Calculated properties

Crystal  Case  Theory  Remark  Quadrupole coupling C_Q of ⁶⁷Zn [MHz]  Field-gradient asymmetry η
amorphous InGaZnO4 (cooled at 3 K/ps)  Zn atom (bonded to 4 O at 1.89 to 2.02 Å), defect-free, quenched sample 1  DFT-r2SCAN  such values missed their lab check; a learned potential made the glass  -12.1  0.81